Computed values

Formula; Case; Theory; Remark; Activation barrier relative to the adsorbed reactants [eV]; ΔE‡ measured from the separated reactants [eV]
amorphous Si2N2O with 1.7 NH2, 3.4 OH and 3.4 NH per nm²; "etch step (*NH)(*O)SiF2 + HF(g) + H2O(g) → (*O)SiF3···*NH2 + H2O(g) (HF adding across the Si-N back bond, with H2O as the proton's relay; once the site has reacted with 1 HF), at the Si that starts bonded to F at 1.58, F at 1.60, O at 1.62 and N at 1.68 Å, 1.18 nm² cell"; rev-vdW-DF2//r2SCAN+rVV10; "r2SCAN+rVV10 missed its lab check on barriers; a lower path may exist; its edge-sharing tetrahedra may be unusually reactive; one patch of a glass that a learned potential made; one site of one small amorphous model; the surface is metastable, as it has a lower form"; 1.26; 0.03